Calculated properties

Within SCAN, Al substituting for Ge (site 1 of 2) in Ge3Si3N8 in C2 (1 in 6) (remark: doubtful: it includes the strain energy of another functional's geometry) is found to have a substitution energy E_sub of -1.60 eV.
N-site C (site 1 of 4) in GaAl5N4As2 in P3m1, #156 (1 of 16 replaced) was studied in GGA-PBE (remark: doubtful), where its substitution energy E_sub equals 1.46 eV.
Within r2SCAN+rVV10, In-site Pb (site 2 of 2) in In2Ga3AlN6 in P3m1, #156 (1 of 8 replaced) (remark: doubtful: it includes the strain energy of another functional's geometry) is found to have a substitution energy E_sub of 2.51 eV.
Pt-site Au in K2PtC2 in P-3m1, #164 (1 of 6 replaced) was studied in GGA-PBEsol (remark: doubtful), where its substitution energy E_sub equals 0.76 eV.
Within PET-MAD-S 1.6 (machine-learned potential), Mg-site La (site 2 of 3) in ordered Mg0.5Zn0.5O in Cm, #8 (1 of 6 replaced) is found to have a substitution energy E_sub of 0.64 eV.
Within r2SCAN+rVV10, Cr-site Mn in CuAlCr4S8 in I-4m2, #119 (1 of 8 replaced) (remark: doubtful: it includes the strain energy of another functional's geometry) is found to have a substitution energy E_sub of 0.99 eV.
Within SevenNet-0 (machine-learned potential), Pt-site Au in Pt2Ga3 in P-3m1, #164 (1 of 12 replaced) is found to have a substitution energy E_sub of 1.00 eV.
Ga-site Hg (site 2 of 4) in Ga4Al2As5N in Pm, #6 (1 of 8 replaced) was studied in GGA-PBE (remark: doubtful: it includes the strain energy of another functional's geometry), where its substitution energy E_sub equals 1.68 eV.
Within DFT-LDA, As-site Ge in Al3PAs2 in Imm2, #44 (1 of 10 replaced) (remark: doubtful: it includes the strain energy of another functional's geometry) is found to have a substitution energy E_sub of 1.98 eV.
Within PET-OMAD-S (machine-learned potential), N-site Cl (site 1 of 3) in Zr4CN3 in P2/m, #10 (1 of 12 replaced) is found to have a substitution energy E_sub of 2.45 eV.
Within GGA-PBE, N-site C in zinc blende gallium(III) nitride in F-43m, #216 (1 of 16 replaced) (remark: doubtful: it includes the strain energy of another functional's geometry) is found to have a substitution energy E_sub of 3.17 eV.
O-site N (site 2 of 3) in θ-aluminum oxide in C2/m, #12 (1 of 18 replaced) was studied in PBE+D3(BJ) (remark: doubtful: it includes the strain energy of another functional's geometry), where its substitution energy E_sub equals 4.97 eV.
Mn-site Cu in MnFeTi2O6 in R3, #146 (1 of 4 replaced) was studied in r²SCAN (remark: doubtful: it includes the strain energy of another functional's geometry), where its substitution energy E_sub equals 2.10 eV.
Ge-site In (next to 3 Ge and 1 Si) in ordered Ge0.4Si0.6 in C2/m, #12 (1 of 12 replaced) was studied in GGA-PBEsol, where its substitution energy E_sub equals 0.86 eV.
Se-site Br in ordered SnS1.5Se0.5 in Imm2, #44 (1 of 4 replaced) was studied in DFT-LDA (remark: doubtful: it includes the strain energy of another functional's geometry), where its substitution energy E_sub equals -0.75 eV.
Within GGA-PBE, Y-site Ag in CsCl-type MgY (1 of 16 replaced) is found to have a substitution energy E_sub of 0.53 eV.
Ti-site Zr (site 2 of 2) in ordered Hf0.25Ti0.75Si2 in C222, #21 (1 of 6 replaced) was studied in r²SCAN (remark: doubtful: it includes the strain energy of another functional's geometry), where its substitution energy E_sub equals 0.08 eV.
Within r²SCAN, P-site Se in niobium phosphide (NbP) in I41md, #109 (1 of 18 replaced) (remark: doubtful: it includes the strain energy of another functional's geometry) is found to have a substitution energy E_sub of 0.41 eV.
Within LAK, Sb substituting for Pb in galena (PbS) in Fm-3m (1 in 16) (remark: doubtful: it includes the strain energy of another functional's geometry) is found to have a substitution energy E_sub of 1.77 eV.
Within PET-OMAD-S (machine-learned potential), Ge-site As in ordered NiGe0.25Si0.75 in R3, #146 (1 of 4 replaced) is found to have a substitution energy E_sub of 0.65 eV.
Ta-site Mo in tantala (Ta2O5) in Cmmm, #65 (1 of 8 replaced) was studied in r²SCAN (remark: doubtful: it includes the strain energy of another functional's geometry), where its substitution energy E_sub equals 3.85 eV.
Within GGA-PBEsol, O substituting for N in NaBa3N in P63/mmc (1 in 6) is found to have a substitution energy E_sub of -3.18 eV.
Fe-site Mn in ScBi2FeO6 in R3, #146 (1 of 4 replaced) was studied in r²SCAN (remark: not the ground state; doubtful: it includes the strain energy of another functional's geometry), where its substitution energy E_sub equals -0.94 eV.
Si-site As (site 2 of 3) in ordered Ge0.7Si0.3 in Cm, #8 (1 of 9 replaced) was studied in GGA-PBE, where its substitution energy E_sub equals 0.43 eV.